DFT results

TaW2Mo8 [C2/m, #12] by PET-OMat-S (machine-learned potential) => E_f -0.05 eV atom⁻¹